## Hf2Se3Te (Cm), sheet, 2 layers
PBE+D3(BJ) results
calculated E_gap: 0.0 eV

## Sr2Cu6P5(1 0 1) (I4/mmm), d_slab = 12.2 Å
r²SCAN+D4+SOC results
calculated E_gap: 0.0 eV

## cubic GeTe (Fm-3m), (100) surface, 12.0 Å film
r²SCAN results
calculated E_gap: 0.4 eV
experimental value: bulk GeTe (R3m): optical gap 0.5 eV

## ordered InSbSe1.5Te1.5 (Cm), two-dimensional structure, number of layers: 1
PBE+D3(BJ) results
calculated E_gap: 0.0 eV

## layered hexagonal AlN(10-10), d_slab = 11.5 Å
revPBE+D3 results
calculated E_gap: 1.8 eV
experimental value: bulk AlN (phase not stated): band gap 6.2 eV (298 K, second group's measurement, ±0.1 eV, optical absorption)

## PbSnSSe (R3m)
HSEsol results
remark: doubtful: the step to a band edge, which was taken from another method's bands, may not hold here
calculated E_gap: 0.0 eV

## ordered Ta0.5Nb0.5P (Pc)
optB88-vdW results
calculated E_gap: 0.0 eV

## Cr2SOBr2, two-dimensional structure
HSE results
calculated E_gap: 2.4 eV

## ordered In0.5Al0.5P0.5Sb0.5(11-20) (R3m), d_slab = 4.3 Å
HSE06@PBE results
calculated E_gap: 2.3 eV

## Ca2TiMn2O8 (C2/m)
r²SCAN results
calculated E_gap: 2.1 eV

## Ga7As4Sb3 (R3)
GGA-PBE results
calculated E_gap: 0.0 eV

## MoGeSi(0 1 0) (Fdd2), d_slab = 11.0 Å
LDA results
calculated E_gap: 0.0 eV